First-principles data

We ran PBE+D3(BJ) on Al4Te2SeS (No. 156) (-0.8% biaxial strain parallel to (0001)) and found that its volume is 26.3 Å³ per atom.

When InAlSb2 (P-4m2) (-1% uniaxial strain along [100]) is calculated with PBEsol, the lattice constant c is 6.365 Å, the density is 5.048 g/cm³, the mean distance to the nearest neighbour is 2.711 Å, the shortest distance from Al to its first shell of neighbours is 2.679 Å, the longest distance from Al to its first shell of neighbours is 2.687 Å and the mean transverse strain is 0.274 %.

When monoclinic Cr3Se4 (C2/m) (+1% uniaxial strain along [010]) is calculated with MS2, the computed band gap is 0.00 eV.

We ran PBE on CoPd (No. 156) (-1% biaxial strain parallel to (11-20)) and found that its density of states within about 0.2 eV of the Fermi level is 1.191 states/eV per atom, its spin polarisation near the Fermi level is -64.45 %, its largest spin moment on one atom is 1.985 μB, its energy relative to the unstrained cell is 2.177 meV/atom and its mean in-plane stress, positive in tension is -2.714 GPa. Experiment gives unstrained CoPd (phase not stated) an ordered moment of 2 μB (for Co, neutron diffraction).